DFT results

With SevenNet-l3i5 (machine-learned potential), we obtain for rhombohedral Al3In2P4Sb (space group R3m, rhombohedral) a lowest zone-center optical phonon frequency (negative if imaginary) of 44.97 cm^-1.
Calculations on TaNi2As2 (space group P-3m1) (on the lattice of HfNi2As2) with DFT (PBEsol) yield a DOS within ~0.2 eV of EF of 0.518 states/eV per atom, an unscreened plasma energy averaged over polarisation directions of 4.295 eV, a bare in-plane plasma frequency ωp,ab of 4.240 eV, an unscreened plasma frequency along c of 4.403 eV, a direction-averaged ρλ of 12.71 10⁻¹⁶ Ω m² and a basal-plane resistivity scaling figure of merit (ρ0λ) of 13.78 10⁻¹⁶ Ω m².